PBE+D3(BJ) predicts that ReMoSe4 (space group Cm) (at the lattice parameters of MoReTe4) has a magnetic moment of 0.0 μB/atom.

SevenNet-0 (machine-learned potential) predicts that BePt2Ge (space group Fm-3m) has a formation enthalpy of -0.3 eV per atom.

LAK predicts that silicon carbide (space group Pmma) has a N(E) within ~0.2 eV of E_F of 0.188 states/eV per atom and an average electron speed at the Fermi level of 8.652 10⁵ m/s.

PBE+D3(BJ) predicts that SnBi2P2I2 (space group R3m) (at 1.5 GPa) has a N(E) within ~0.2 eV of E_F of 0.546 states/eV per atom.